First-principles data

crystal, space group, system, theory, orientationally averaged effective hole mass (harmonic average) [m_0]
GeSi3O8, Pmmm, -1% [001] uniaxial strain, SCAN, 1.264